Simulation summary

r²SCAN predicts that palladium dissolved at low concentration in ordered TiGe0.25Si0.75 (No. 11) has a heat of solution of Pd on Ge's site of 0.78 eV, a heat of solution of Pd on Ge's site at saturation of 1.80 eV and a change of volume by one atom of Pd on Ge's site of 3.9 Å³.